Computed values

| Crystal | Symmetry | Method | Result |
|---|---|---|---|
| CsCr2F6 | C2/m | PBE+U | ΔH$_f$ -3.06 eV atom⁻¹ |
| Fe$_4$Ge$_2$Mg | P4$_2$/mnm | DFT-PBE | maximum local magnetic moment 1.95 μ_B; magnetisation μ$_{0M}$ 0.00 T; spin polarization ratio at the Fermi energy (absolute value) 0.0 %; ferromagnetic stabilization energy relative to the lowest competing magnetic order -18 meV per magnetic atom |
| HgP$_2$Sr$_2$ | I4/mmm | r2SCAN+rVV10 | magnetic moment 0.00 Bohr magnetons per atom |
| BaCuGaLaO$_5$ | Cc | DFT-HSE06 | calculated band gap E$_g$ 2.87 eV |